DFT results

Q: What does PBEsol on HSE06 geometries give for a C dangling bond (backed by three Si) with added NH2 (charge +1; spin moment 1 μB; 0.6 Å into the amorphous SiO2 from the interface at the C face (000-1) of 4H-SiC; nearest its centre are N at 0.1 Å, H at 1.0 Å and H at 1.1 Å) in a stack of SiO2/4H-SiC (polar faces) (remark: atoms' shifts narrowly missed their lab check; one small model of the interface)?
A: The initial-state C 1s XPS shift produced by the defect at a single atomic site 1.3 Å from its center is 2.27 eV, the initial-state Si 2p XPS shift produced by the defect at a single atomic site 2.6 Å from its center is 0.88 eV, the change in O 1s binding energy on introducing the defect (initial-state model, single atom, lower in value of 2 kinds of site 2.7 Å from the defect centre) is 0.47 eV, the defect-induced O 1s BE shift without final-state effects (one atom 2.7 Å from the defect center, higher signed value of the 2 site types there) is 0.79 eV, the initial-state Si 2p XPS shift produced by the defect at a single atomic site 2.7 Å from its center is 0.59 eV and the initial-state Si 2p XPS shift produced by the defect at a single atomic site 2.8 Å from its center is 0.71 eV.